{"compound": "CoS6F2", "space_group": "#2", "method": "r²SCAN+rVV10", "electron effective mass for density of states calculations [m0]": 14, "effective density of states in the conduction band at 300 K [cm^-3]": 1.3e+21, "energy of the next same-spin conduction band above the lowest conduction band [eV]": 0.35, "hole effective mass [m0]": 3.1, "hole DOS mass m_dh [m0]": 4.7, "VB effective density of states at 300 K [cm^-3]": 2.5e+20}
{"compound": "SrPd5Si3", "space_group": "Cmcm", "method": "r2SCAN meta-GGA", "real part of the dielectric function at 633 nm": -6.0, "absorptive part ε_2 of the complex permittivity for 633 nm light": 16}
{"compound": "Cs3SbF8", "space_group": "#186", "method": "r2SCAN meta-GGA", "energy above hull (E_hull) [meV atom⁻¹]": 0.0, "crystal binding energy relative to isolated atoms [eV atom⁻¹]": 3.81, "crystal density [g/cm^3]": 4.62, "formation energy with SOC [eV atom⁻¹]": -2.839}
{"compound": "FrMgBr3", "space_group": "#194", "method": "r²SCAN+rVV10", "effective mass of electrons in the (001) plane [m0]": 0.30, "effective electron mass in the c direction [m0]": 0.28}